DFT results

Y2CrO6 (space group I-42m) was studied in r2SCAN (on a learned potential's structures, which DFT didn't relax again where its forces were small, with any size correction from that potential's own relaxations), where its migration barrier for interstitial H equals 0.31 eV.